Simulation summary

Crystal	Space group	Case	Method	Remark	Result
hexagonal Ta4Ni4B3(10-10) slab	P-6m2, #187	no spin	r²SCAN	-	surface energy per unit area 2.48 J/m^2
hexagonal Ta2Nb10SnC4P7	P-6m2, #187	-	r²SCAN	-	W_adh with Cu(111) (DFT, r²SCAN) 3.57 J/m^2; adhesion-to-cohesion ratio for contact with copper (111) at the r²SCAN level 1.14
Fm-3m CaF2(111) on C2221 Y3TaO7(110)	-	-	r2SCAN+rVV10 with HSE06 band edges	-	valence band lineup (film measured from the substrate) -2.93 eV; conduction band lineup (film measured from the substrate) 1.50 eV
ScSb(100) on BeSe(100)	-	-	r2SCAN+rVV10	this method failed a lab check: work of separation	work of separation (WoS) 0.572 J/m^2
Cs2O(10-14) covered by SrO(100), lattice match 3	-	-	r2SCAN+rVV10 with HSE06 band edges	-	valence band lineup (film measured from the substrate) -0.755 eV; conduction band lineup (film measured from the substrate) 1.75 eV
YSi(001) on NiSi(001), lattice match 2	-	-	r2SCAN+rVV10	-	work of separation (WoS) 2.78 J/m^2; minimum distance across the interface d_min 2.31 Å; junction contact potential -1.31 eV
GeF2(011) covered by NaF(100)	-	-	r2SCAN+rVV10 with HSE06 band edges	-	valence band lineup (film measured from the substrate) -1.54 eV; conduction band lineup (film measured from the substrate) 2.16 eV
RuAl(110) on RbI(110)	-	-	r2SCAN+rVV10	-	minimum distance across the interface d_min 2.85 Å; interface dipole 2.09 eV
AuCu3-type MgPd3(221) slab	-	-	r²SCAN	-	work function 4.43 eV
orthorhombic ZnInNS	Pca2_1, #29	-	derived from HSE06 and from an estimate of the branch point (r2SCAN)	-	shifted charge neutrality level (CNL) relative to the CBM -0.04 eV
hexagonal MoTe2(0001) on Ba3Nb2O8(0001)	-	-	r2SCAN+rVV10	-	work of separation (WoS) 0.313 J/m^2; minimum distance across the interface d_min 3.76 Å; interface dipole 0.635 eV
I4/mmm In(101) on I-42d AgAlS2(101)	-	-	r2SCAN+rVV10 with HSE06 band edges	this method failed a lab check: a barrier's change between two metals on one substrate	n-type Schottky barrier height 1.56 eV; p-type Schottky barrier height 1.64 eV
Fm-3m KBr(100) on I4/mmm Ca4Sb2O(001)	-	-	r2SCAN+rVV10 with HSE06 band edges	-	valence band lineup (film measured from the substrate) -3.63 eV; conduction band lineup (film measured from the substrate) 0.520 eV
stack of two GeAs2 monolayers	-	-	r2SCAN+rVV10	this method failed a lab check: normal stiffness	normal stiffness K_n 50.1 GPa/nm
hexagonal NbN(10-10) on HfMo2(110)	-	-	r2SCAN+rVV10	-	work of separation (WoS) 4.20 J/m^2; minimum distance across the interface d_min 1.98 Å; junction contact potential 1.30 eV
MgF2(100) on t-HfO2(100), lattice match 2	-	-	r2SCAN+rVV10	-	work of separation (WoS) 1.01 J/m^2; minimum distance across the interface d_min 1.92 Å; interface dipole 0.983 eV
tetragonal Al2WO6	P4_2/mnm, #136	-	r²SCAN	-	shear modulus G 144 GPa; elastic modulus 361 GPa
T2-Ta5SiB2	-	species: O2	r²SCAN	-	exothermicity of the O2 uptake reaction 8.31 eV per molecule; relative mass taken up as O2 in the first step 5.6 %
LuB3	Pmma	-	r²SCAN	-	net magnetization 0.00 μB per atom
hexagonal MoTe2(0001) on BeS(111)B	-	-	r2SCAN+rVV10	-	work of separation (WoS) 0.325 J/m^2; minimum distance across the interface d_min 3.05 Å; interface dipole -1.09 eV
GaAsSb (62.5% Sb)/AlAs, coherently strained to (110)-oriented AlAs0.875Sb0.125	-	-	HSE06 with spin–orbit coupling	-	conduction band lineup (second layer measured from the first layer) 0.0580 eV; valence band lineup (first layer measured from the second layer) 1.31 eV; calculated energy gap of the first layer 0.579 eV; calculated energy gap of the second layer 1.95 eV
Ba0.5Pb0.5TiO3/NaTa0.5Sb0.5O3, coherently strained to (001)-oriented Ba0.5Pb0.5TiO3	-	-	a dielectric-dependent hybrid with spin–orbit coupling	-	valence band lineup (first layer measured from the second layer) 1.39 eV; calculated energy gap of the first layer 2.55 eV; calculated energy gap of the second layer 4.85 eV
Fm-3m BaF2(111) on R-3m AgScO2(01-12), fit 2	-	-	r2SCAN+rVV10	-	work of separation (WoS) 0.721 J/m^2; minimum distance across the interface d_min 2.08 Å; interface dipole -0.909 eV
YIr2(100) on AuSn(0001)	-	-	r2SCAN+rVV10	-	work of separation (WoS) 3.25 J/m^2; minimum distance across the interface d_min 2.59 Å; junction contact potential -0.651 eV
Nb2CS MAX phase	-	-	r²SCAN	-	volume per atom 13.8 A^3/atom
C2/c YNbO4(010) on Fd-3m C(110)	-	-	r2SCAN+rVV10 with HSE06 band edges	-	valence band lineup (film measured from the substrate) -2.42 eV; conduction band lineup (film measured from the substrate) -2.54 eV
SnS(100) covered by Mg4Nb2O9(0001)	-	-	r2SCAN+rVV10 with HSE06 band edges	-	valence band lineup (film measured from the substrate) -2.09 eV; conduction band lineup (film measured from the substrate) 1.93 eV
P63mc CdSe(10-10) on Cmcm SnSe(010)	-	-	r2SCAN+rVV10	-	work of separation (WoS) 0.355 J/m^2; minimum distance across the interface d_min 2.97 Å; interface dipole 0.504 eV
Co2FeAl(100) on MgS(100)	-	-	r2SCAN+rVV10	this method failed a lab check: work of separation	work of separation (WoS) 1.53 J/m^2
GaF3(11-20) covered by ZrN(100)	-	-	r2SCAN+rVV10 with HSE06 band edges	this method failed a lab check: a barrier's change between two metals on one substrate	n-type Schottky barrier height 0.284 eV; p-type Schottky barrier height 7.48 eV
ZnAs2(100) covered by hexagonal CdSe(10-10)	-	-	r2SCAN+rVV10 with HSE06 band edges	-	valence band lineup (film measured from the substrate) -1.25 eV; conduction band lineup (film measured from the substrate) -0.673 eV
ZnO/Mg0.125Cd0.0625Zn0.8125O, coherently strained to (0001)-oriented ZnO	-	-	HSE06 with spin–orbit coupling	this method failed a lab check: barrier for holes	valence band lineup (first layer measured from the second layer) 0.0617 eV